DFT results

Within r2SCAN on HSE06 geometries, a complex of substitutional Si on the Al site and substitutional Si on the Al site in theta-alumina (net charge +1, spin state S = 1/2, lattice sites: Al (4 × O, d_avg = 1.77 Å) and Al (4 × O, d_avg = 1.77 Å), symmetry ~Cs) (remark: this charge is never the stable one) is found to have a total net spin on aluminum atoms of 0.05 electrons, a total net spin on oxygen atoms of 0.42 electrons and a total net spin on silicon atoms of 0.53 electrons.
Within PBEsol on HSE06 geometries, Ca on Al's site next to interstitial H in wurtzite AlN in P63mc (charge -1, spin 1/2, about Cs symmetry) (remark: this charge is never the stable one) is found to have a total net spin on aluminum atoms of 0.09 electrons, a total net spin on calcium atoms of 0.00 electrons, a total net spin on hydrogen atoms of 0.45 electrons and a total net spin on nitrogen atoms of 0.45 electrons.